DFT results

Calculations on the etch step (*C)2SiH2 + H(g) → (*C)SiH2• + *CH (H• breaking the Si-C back bond, from the C side; once the site has reacted with 1 H2) on 4H-SiC(0001) surface with each topmost Si atom terminated by one H atom (0.98 nm² cell) with r2SCAN+rVV10 (remark: not checked against measurements; on the hexagonally stacked one of this polytype's two terraces; other bonds change too) yield a reaction energy ΔE$_{r}$ (product relative to isolated reactants) of -0.49 eV. Calculations on Ir(CH$_{2}$CCH$_{2}$)(CO)$_{3}$* → Ir(CO)$_{3}$* + CH$_{2}$CCH$_{2}$* on CH$_{3}$C/Ir(111) (CH$_{3}$C precoverage = 6.2 nm⁻²) (1.61 nm² cell) with r2SCAN+rVV10//rev-vdW-DF2 (remark: this method puts whole depositions too far uphill; an adsorbed state may be short-lived) yield a reaction energy for separately adsorbed reactants and products of -0.75 eV. With HSE06-D3(BJ)//r2SCAN+rVV10, we obtain for the reaction SiHCl2* → SiCl2* + H* (decomposition of an adsorbed fragment; the group's H moves to a surface Ge atom that is two bonds from its site) at the two atoms of one dimer (Ge-SiHCl2 and Ge-H) on (001)-(2×1) surface of Si with a Ge surface layer one atom thick, clean away from the reaction site (2.36 nm² cell) (remark: not checked against measurements; a bare dimer is flat rather than buckled in some state; the reference surface relaxed to a lower form) a net energy change on reaction, ΔE of 0.84 eV and a ΔE$_{rxn}$, product at the best site found of -0.24 eV. Calculations on the reaction CHCHCHCHCH* + O* → CHCHCCHCH* + OH* on Rh(100) with RPBE//rev-vdW-DF2 (remark: not checked against measurements) yield a reaction energy for separately adsorbed reactants and products of -0.56 eV. With rev-vdW-DF2, we obtain for the reaction Al(CH3)3* → Al(CH3)2* + CH3* on Al-terminated RuAl(100) precovered with 2.5 acac per nm² (1.61 nm² cell, acac: acetylacetonate) (remark: this method puts whole depositions too far uphill) a reaction energy for separately adsorbed reactants and products of 0.18 eV. Calculations on the HfSi(210) surface reaction SiF$_{3}$* → SiF$_{2}$* + F* (Si-terminated slab, cell edges b < c < a) with optB88-vdW//rev-vdW-DF2 (remark: not checked against measurements) yield a reaction energy for separately adsorbed reactants and products of 0.00 eV. With rev-vdW-DF2, we obtain for the reaction Al(N(CH3)2)2Cl* → Al(N(CH3)2)Cl* + N(CH3)2* on Al/Cu-terminated θ-CuAl2(101) (remark: this method puts whole depositions too far uphill) a reaction energy for separately adsorbed reactants and products of 0.12 eV. Calculations on the reaction SiCl3N(CH3)2* → SiCl2N(CH3)2* + Cl* on Mo/Si-terminated tetragonal MoSi2(110) with optB88-vdW//rev-vdW-DF2 (remark: not checked against measurements) yield a reaction energy for separately adsorbed reactants and products of -0.72 eV. Calculations on the decomposition of surface-bound HCOOH to surface-bound HCOO and H on Ru(0001) with 2.9 coadsorbed CH$_{2}$CHCH$_{2}$ per nm² (1.02 nm² cell) with RPBE//rev-vdW-DF2 (remark: not checked against measurements) yield a reaction energy for separately adsorbed reactants and products of -0.96 eV. Calculations on the reaction Al(CH3CH(CH2)CH3)2(dmap)* → Al(CH3CH(CH2)CH3)2* + dmap* on Al/Cu-terminated η2-CuAl(001) (axes b < c < a) (dmap: 1-dimethylamino-2-propoxide) with r2SCAN+rVV10//rev-vdW-DF2 (remark: this method puts whole depositions too far uphill) yield a reaction energy for separately adsorbed reactants and products of 0.57 eV. Calculations on the reaction Ti(CH3CH(CH2)O)* → Ti* + CH3CH(CH2)O* on Si/Ti-terminated C54-TiSi2(131) (axes a < b < c) with RPBE//rev-vdW-DF2 (remark: this method puts whole depositions too far uphill) yield a reaction energy for separately adsorbed reactants and products of 0.67 eV. With r2SCAN+rVV10//rev-vdW-DF2, we obtain for Cl–H bond cleavage in HCl* on Si-terminated Mo$_{3}$Si(110) precovered to 8.9 C per nm² (1.35 nm² cell) (remark: not checked against measurements; the surface itself rearranges; may include a further rebuilding of the surface) a reaction energy for separately adsorbed reactants and products of -1.83 eV. Calculations on the reaction Si3H8* → SiH3SiH2* + SiH3* on Si-terminated CoSi2(111) precovered with 1.3 iPr-amd per nm² (1.49 nm² cell, iPr-amd: N,N'-diisopropylacetamidinate) with r2SCAN+rVV10//rev-vdW-DF2 (remark: not checked against measurements) yield a reaction energy for separately adsorbed reactants and products of -1.76 eV. Calculations on the reaction CH3C(CH3)NCCH3* → CH3C(CH3)N* + CH3C* on Al-terminated Ni2Al3(10-11) with r2SCAN+rVV10//rev-vdW-DF2 (remark: not checked against measurements) yield a reaction energy for separately adsorbed reactants and products of -1.76 eV. Calculations on the bond-breaking step CH$_{3}$CH$_{2}$OH* → CH$_{2}$CH$_{2}$OH* + H* on oxygen-precovered molybdenum (110), 10.7 O nm⁻² (1.12 nm² cell) with RPBE//rev-vdW-DF2 (remark: not checked against measurements; the layer rearranges into a lower form than its reference; the layer has a lower arrangement that the search missed) yield a reaction energy for separately adsorbed reactants and products of 0.53 eV. With RPBE//r2SCAN+rVV10, we obtain for the reaction H* + H* → H2(g) (recombinative desorption) at two top atoms that face each other across a trough (Si-H and Si-H) on hydrogen-covered silicon (110) surface (1.25 nm² cell) (remark: not checked against measurements) an energy change of reaction, final state = separated products of 2.05 eV, a ΔE(ads. products), pre-desorption reaction energy of 2.06 eV and a ΔE$_{des}$ of the gaseous product of 0.00 eV. Calculations on the reaction AlH2(Cp)* → AlH(Cp)* + H* on Al-terminated NiAl(100) with rev-vdW-DF2 (remark: this method puts whole depositions too far uphill; an adsorbate's ring lies on the surface, and has nearly left its metal) yield a reaction energy for separately adsorbed reactants and products of -0.07 eV. With r2SCAN+rVV10//rev-vdW-DF2, we obtain for the reaction Al(N(CH3)2)F2* → Al(N(CH3)2)F* + F* on Al-terminated D023-ZrAl3(110) (remark: this method puts whole depositions too far uphill) a reaction energy for separately adsorbed reactants and products of 0.32 eV. Calculations on CCHCHCHCC* dissociation into CCHCHCHC* and C* on Pt(111) with RPBE//rev-vdW-DF2 (remark: not checked against measurements) yield a reaction energy for separately adsorbed reactants and products of -0.21 eV. With r2SCAN on r2SCAN+rVV10 geometries, we obtain for the reaction In-O + HCl → In-Cl + H-O of one molecule with one In-O bond in a-In$_{2}$O$_{3}$ (at one 2.27 Å bond picked as typical, with the attacked In bonded to 5 O, and the leaving O to 4 In at angles of 89°, 92° and 115° to the bond) (remark: the same calculation in r2SCAN+rVV10 missed its lab check on reaction energies; a learned potential made the glass; other bonds change too; the search is unsure in glasses with a metal; the molecule falls apart with no barrier) an energy change on reaction, starting from the free gas and the gas-free glass (negative when favoured) of 1.39 eV. Calculations on the reaction Si3H8* → SiH3SiHSiH3* + H* on Si-terminated IrSi(011) (axes b < a < c) precovered with 4.4 PF3 per nm² (1.57 nm² cell) with optB88-vdW//rev-vdW-DF2 (remark: not checked against measurements; an adsorbate has partly split) yield a reaction energy for separately adsorbed reactants and products of -0.52 eV. Calculations on the elementary step HN(CH$_{3}$)$_{2}$* → N(CH$_{3}$)$_{2}$* + H* at the Si/Ti-terminated (0001) surface of Ti$_{5}$Si$_{3}$ with RPBE//rev-vdW-DF2 (remark: not checked against measurements; the program warned about an electronic state) yield a reaction energy for separately adsorbed reactants and products of -1.07 eV. Calculations on the reaction Ti(CH3)2(Cp)* → Ti(CH3)2* + (Cp)* on N/Ti-terminated TiN(100) with optB88-vdW//rev-vdW-DF2 (remark: this method puts whole depositions too far uphill) yield a reaction energy for separately adsorbed reactants and products of 1.12 eV. With rev-vdW-DF2, we obtain for SiIN(CH$_{3}$)$_{2}$(ads) → SiN(CH$_{3}$)$_{2}$(ads) + I(ads) on Si-terminated Mo$_{5}$Si$_{3}$(110) (remark: not checked against measurements) a reaction energy for separately adsorbed reactants and products of -0.83 eV. Calculations on the reaction B-O + H2 → B-H + H-O of one molecule with one B-O bond in borosilicate glass with an atomic ratio B:Si = 4:15 (modeled as Si$_{30}$B$_{8}$O$_{72}$) (lowest found in a search over such bonds) with rev-vdW-DF2 on r2SCAN+rVV10 geometries (remark: the same calculation in r2SCAN+rVV10 missed its lab check on reaction energies; the glass is a bond-switching model) yield an energy change on reaction, starting from the free gas and the gas-free glass (negative when favoured) of 0.36 eV. With r2SCAN+rVV10, we obtain for the ligand transfer Cl* + HI → I* + HCl, which hands I to a top Hf atom (originally bonded to 4 O and 3 Cl) on chlorine-terminated m-HfO$_{2}$($\bar{1}$11) with a Cl surface density of 9.2 nm⁻² (1.31 nm² cell) (remark: not checked against measurements; a far lower form of the product probably exists; includes the strain of a crowded layer) a ΔE from separated reactants to adsorbed products, prior to desorption of 0.99 eV. Calculations on the reaction Si-O + HCl → Si-Cl + H-O of one molecule with one Si-O bond in a-Hf$_{2}$Si$_{2}$O$_{5}$N$_{2}$ (at one 1.58 Å bond picked for a low transition state, with the attacked Si bonded to 4 O, and the leaving O to 1 Si and 1 Hf at an angle of 139° to the bond) with r2SCAN on r2SCAN+rVV10 geometries (remark: the same calculation in r2SCAN+rVV10 missed its lab check on reaction energies; a learned potential made the glass; other bonds change too; the search is unsure in glasses with a metal; the molecule splits at another bond first; the attacked bond doesn't fully break) yield an energy change on reaction, starting from the free gas and the gas-free glass (negative when favoured) of 0.85 eV. Calculations on the reaction HfH(cyclo[CCHCHCHCH])(NH)Cl* → HfH(NH)Cl* + cyclo[CCHCHCHCH]* on Hf/N-terminated HfN(100) with r2SCAN+rVV10//rev-vdW-DF2 (remark: this method puts whole depositions too far uphill) yield a reaction energy for separately adsorbed reactants and products of 0.98 eV. Calculations on the reaction Si-C + HBr → Si-Br + H-C of one molecule with one Si-C bond in amorphous SiOCN with 11% H (modelled as Si40O40N18C10H14) (mean over 3 typical bonds) with PBE0-D3(BJ) on r2SCAN+rVV10 geometries (remark: the same calculation in r2SCAN+rVV10 missed its lab check on reaction energies; the glass is a bond-switching model; many such bonds gave no path) yield an energy change on reaction, starting from the free gas and the gas-free glass (negative when favoured) of 0.45 eV. With r2SCAN+rVV10, we obtain for the reaction Et* + H* → C2H6 (ligand's removal by adsorbed hydrogen; following C2H6 → Et* + H*) on uncovered Cu(111) surface (0.88 nm² cell) (remark: not checked against measurements) an energy change of reaction, final state = separated products of -0.39 eV, a ΔE(ads. products), pre-desorption reaction energy of -0.67 eV and a ΔE$_{des}$ of the gaseous product of 0.27 eV. With RPBE//r2SCAN+rVV10, we obtain for the reaction SiH2(NEt2)2 → SiH2(NEt2)* + NEt2* (dissociative adsorption) on bare β-Si3N4(0001) (1.50 nm² cell) (remark: not checked against measurements; other bonds change too) a ΔE$_{rxn}$ (separated reactants → product) of -2.68 eV.